Computed values

With harmonic transition-state theory on rev-vdW-DF2, we obtain for the reaction CH2CHCH(CH2)O* + O* → CH2CH(O)CHCH* + OH* on the Mo(110) surface (remark: this method missed its lab check on barriers) a log10 of the forward rate constant in site⁻¹ s⁻¹ at 200 °C and unit coverages of 1.7, a log10 of the forward rate constant in site⁻¹ s⁻¹ at 300 °C and unit coverages of 3.7, a log10 of the forward rate constant in site⁻¹ s⁻¹ at 400 °C and unit coverages of 5.1 and a log10 kb (s⁻¹ per site, unit coverages) at 300 °C of 7.6. Calculations on the reaction Ru(cymene)* + O* → Ru* + cyclo[C(CH(CH3)2)CHCHC(CH3)(O)CHCH]* on Ru(10-11) (cymene: p-cymene) with harmonic transition-state theory on RPBE//rev-vdW-DF2 (remark: the saddle is only one stage's, and another may be higher; DFT didn't follow the whole path) yield a log10 of the forward rate constant in site⁻¹ s⁻¹ at 200 °C and unit coverages of -19.3, a log10 of the forward rate constant in site⁻¹ s⁻¹ at 300 °C and unit coverages of -13.9, a log10 of the forward rate constant in site⁻¹ s⁻¹ at 400 °C and unit coverages of -10.1 and a log10 kb (s⁻¹ per site, unit coverages) at 300 °C of -0.3.